Simulation summary

r²SCAN gives cubic Cs3 H6 Rh1 in Fm-3m a me* of 0.50 mₑ.
PET-OMAD-S (machine-learned potential) predicts that Hf2Si6C7Ge in R3m (remark: without LO-TO splitting) has a top zone-centre optical mode of 890 cm^-1.
LDA predicts that monoclinic Ba2 Pb1 S4 Sr1 in P2/m (on the lattice of Ba2SrCaS4) (remark: doubtful) has a me* of 0.42 mₑ.
HISS+SOC predicts that monoclinic Ag2 Ba3 Sb4 in C2/m (+1.5% shear strain between [001] and [010]) has a computed bandgap energy of 0.00 eV.
r2SCAN+D3(BJ) predicts that ZrSn3TeS7 in Pm has a ΔHf of -0.79 eV atom⁻¹.
HSE12s predicts that L12 PdCu3 in Pm-3m (remark: doubtful: the k-mesh, or the interpolation on it, may be too coarse) has a density of electronic states g(E) within roughly 0.2 eV on either side of the Fermi level of 0.236 states/eV per atom and a Fermi-surface average of vF of 10.68 10⁵ m/s.
v2-sregTM gives trigonal C5 Si6 Sn1 in P3m1 a density of electronic states g(E) within roughly 0.4 eV on either side of the Fermi level of 0.237 states/eV per atom.
rev-vdW-DF2 predicts that P3Se3O2 in I4/mmm has an atomic volume of 16.3 A^3/atom.